A (010)-oriented surface of RhRu3 (Pmmn, #59) (8.6 Å thick) was studied in SevenNet-l3i5 (machine-learned potential), where its surface energy γ equals 2.33 J/m^2.
Within DFT (r2SCAN), a (11-20)-oriented surface of C3GeSn4 (R3m, #160) (3.8 Å thick) (remark: doubtful: it includes the strain energy of another functional's geometry) is found to have a surface energy γ of 0.85 J/m^2.
The (11-20) surface of ScZnAlO4 (R3m) (8.0 Å film) was studied in DFT (r2SCAN) (remark: doubtful: it includes the strain energy of another functional's geometry), where its surface energy γ equals 1.34 J/m^2.
A (0001)-oriented surface of BiLi3 (P63/mmc, #194) (12.7 Å thick) was studied in PBE+D3(BJ), where its surface energy γ equals 0.57 J/m^2.
A (001)-oriented surface of orthorhombic Bi2Se3 (Pnma, #62) (22.9 Å thick) was studied in MACE-MPA-0 (machine-learned potential), where its surface energy γ equals 0.18 J/m^2.
Within DFT (r2SCAN), a (0001)-oriented surface of InMo3Te3 (P63/m, #176) (4.6 Å thick) is found to have a surface energy γ of 0.81 J/m^2.
Within PET-MAD-S 1.6 (machine-learned potential), a (100)-oriented surface of AlIn6 (C2/m, #12) (17.5 Å thick) is found to have a surface energy γ of 0.36 J/m^2.
Within PET-OMat-S (machine-learned potential), a (110)-oriented surface of AlGaIrRu (P4mm, #99) (6.3 Å thick) is found to have a surface energy γ of 1.82 J/m^2.